According to DFT-r2SCAN, palladium on the germanium site in rutile GeO2 [P42/mnm, #136] (charge 0, atom: Ge with 6 O at 1.86 to 1.92 Å, 2.9 Å from the defect) has a Bader charge of Ge (ground state) of 2.59 e and a change in the Bader charge of Ge (from the perfect crystal) of 0.01 e.

According to DFT-r2SCAN, the lithium–indium complex (Li_i–In_Ge) in Ge (at the measured lattice, charge 0) has a Bader charge of Ge (mean over 3 atoms 2.4 Å from the defect's centre) of -0.19 e, a Bader charge of Ge (mean over 3 atoms 3.3 Å from the defect's centre) of -0.13 e, a Bader charge of Ge (mean over 4 atoms 3.8 Å from the defect's centre) of -0.08 e, a Bader charge of Ge (one atom 4.2 Å from the defect's centre) of 0.01 e and a Bader charge of Ge (mean over 3 atoms 5.0 Å from the defect's centre) of 0.01 e.